First-principles data

compound	space group	case	method	remark	result
wurtzite aluminum nitride	P63mc, hexagonal	Ni-on-Al substitution (Ni_Al), under the most favourable growth conditions for the dopant, Δμ_Ni = 0 eV and Δμ_Al = -2.23 eV relative to the elemental phases	r²SCAN with HSE06 band edges	an unsure finite-size correction; not checked against measurements	formation energy with Fermi level at valence band top (charge -3) 16.20 eV
gaseous Mo(EtCp)(NO)	-	name: (ethylcyclopentadienyl)(nitrosyl)molybdenum	r²SCAN-D4//ωB97X-D3(BJ)	not checked against measurements; a ground state's spin is unsure	vertical ionization energy 6.42 eV; adiabatic ionization energy 6.14 eV; vertical electron affinity 1.10 eV; adiabatic electron affinity 1.31 eV
O-vacancy defect in a-In-Ga-Zn-O of metal composition In:Ga:Zn = 2:1:2 (atomic)	-	mean over sites, EF = E_CBM, vs. ½O2	r²SCAN	a learned potential made the glass; not checked against measurements; some of its traps are shallow in r2SCAN, and may ionise in a larger cell	formation energy (charge 0) 3.67 eV
clean Mo(110) surface	-	inhibitor layer of N,N-dimethylaniline (bound by PhNMe2 → C8H10N* + ½ H2), supercell area of 1.54 nm²	optB88-vdW//r²SCAN+rVV10	r2SCAN+rVV10 missed its lab check on layers' densities and losses	reaction energy per added molecule (from 0 to 0.7 per nm²) -2.99 eV; reaction energy per added molecule (from 0.7 to 1.3 per nm²) -2.65 eV; reaction energy per added molecule (from 1.3 to 2 per nm²) -2.08 eV
EtOH adsorbed on β-Si3N4(0001) with 6.0 OH and 6.0 NH per nm²	-	intact molecule, surface coverage 0.67 nm^-2	r²SCAN+rVV10	the surface is metastable, as it has a lower form	shortest hydrogen bond (O-H···O, from the surface's H to the acceptor) 1.71 Å; largest change in C-O bond length on adsorption 0.019 Å; largest change in O-H bond length on adsorption 0.016 Å
NiCl2(10-14)	-	reaction Ni* + 2 Cl* + SMe2(g) → Ni vacancy + NiCl2(SMe2)(g) at a top Ni atom (originally bonded to 5 Cl), cell area 1.44 nm²	ωB97M-V//r²SCAN+rVV10	not checked against measurements	overall reaction energy per atom removed 2.34 eV
ZnInGaO4	R3m	vacancy on O's site, ordered model, (1 Zn + 3 In)-coordinated O site, neutral, 1e20 defects/cm³, averaged over directions	r²SCAN + T-matrix and Boltzmann transport	this method missed its lab check; the real, disordered material conducts heat much less well; a lower structure may have been missed; this charge state may not be the stable one	lattice thermal conductivity at 200 K 26.6 W/(m K); lattice thermal conductivity at 400 K 13.0 W/(m K); lattice thermal conductivity at 600 K 8.78 W/(m K)
gaseous VCl3(NMe2)⁻	-	triplet, anion of: trichloro(dimethylamido)vanadium	ωB97M-V//ωB97X-D3(BJ)	the singlet is spin-contaminated, so the true gap is probably about twice this	electronic energy of the singlet relative to the triplet 0.52 eV